Calculated properties

According to HSE06, the (0 0 1) surface of orthorhombic yttrium oxytungstate (Y₂WO₆) (P2₁2₁2₁, no. 19) (top layer 2 O, then O, from the bulk band edges) has an electron affinity χ of 4.15 eV.